Simulation summary

o-HfO2 [Pca21], N-for-O substitution paired with a N-for-O substitution, charge +3, spin 1/2, on the O site with 3 Hf at a mean 2.10 Å and the O site with 4 Hf at a mean 2.18 Å, about C1 symmetry, nucleus: N with 1 N at 1.17 Å and 3 Hf at 2.24 to 2.70 Å, part of the defect and with the most spin | r2SCAN on HSE06 geometries (remark: the electron may be partly the host's own) | ¹⁴N NQCC: 3.43 MHz | Voronoi spin population of the atom: 0.455 electrons
interstitial O near the interface of Al2O3 on Al0.25Ga0.75N(0001), 5.9 Å into the Al0.25Ga0.75N from interface 1, the Ga face, (0001), of Al0.25Ga0.75N against Al2O3, bonded to 1 Al + 3 Ga at charge +2, bonded to 1 Al + 2 Ga at charge -2, Fermi level at the VBM of Al0.25Ga0.75N, against O2 molecules | HISS (remark: one site in one model; includes a wider rearrangement of the stack; the defect moves or rebonds away from this site; not checked against measurements) | formation energy (q = +2): -2.80 eV | formation energy (q = +1): -0.82 eV